Simulation summary

GW (G0W0 from PBEsol) run on HfSnO4 [P-4m2] finished: calculated band gap E_g = 3.12 eV
PBE0@PBE run on AlAsO4 [P3121], +1.5% biaxial strain in the (0001) plane finished: calculated band gap E_g = 6.73 eV